Computed values

hybrid DFT (HSE06) predicts that the (100) surface of LiGdO2 (space group Pnma) (11.3 Å film) has a theoretical band gap of 4.65 eV.

hybrid DFT (HSE06) gives K2UF6 (space group P-62m) a theoretical band gap of 3.49 eV.

DFT-PBEsol predicts that the (001) surface of Au5Ag6Ga (space group Immm) (17.9 Å film) has a theoretical band gap of 0.00 eV.

HISS predicts that CrP₄ (space group C2/c) (remark: doubtful) has a theoretical band gap of 0.87 eV.

DFT (r2SCAN) predicts that ZrCr5MoP4 (space group Amm2) (remark: doubtful: it relaxed to a cell whose proportions differ from the given one's by over 8%) has a theoretical band gap of 0.00 eV.

HISS predicts that PdCoB₂ (space group P2₁/c) has a theoretical band gap of 0.00 eV.

hybrid DFT (HSE06) gives the (010) surface of Y3Zn2Al3 (space group Cmcm) (10.5 Å film) a theoretical band gap of 0.00 eV.

hybrid DFT (HSE06) gives the (110) facet of YLa₄Se₅ (space group I4/mmm) (d_slab = 8.9 Å) a theoretical band gap of 0.00 eV.